tetragonal TaPt₁₂Al₃ in P4/mmm, point defect Bᵢ[0], 32 atoms per supercell, pure elements as reference / PBEsol / formation energy: 1.5 eV